DFT results

| crystal | case | theory | remark | change in phosphorus 2p binding energy from its perfect-crystal value [eV] | initial-state term of ΔE_B(P 2p) (defective minus perfect crystal) [eV] | final-state term of the P 2p CLS (referenced to the defect-free bulk) [eV] |
|---|---|---|---|---|---|---|
| zincblende GaP | nitrogen–vacancy complex (N(P)–V(P)), charge +1, atom: P with 4 Ga at 2.34 to 2.40 Å, 3.8 Å from the defect | r²SCAN ΔSCF | such values missed their lab check, which had only other elements; one k-point can split like atoms by about 0.3 eV | 0.48 | 0.52 | -0.04 |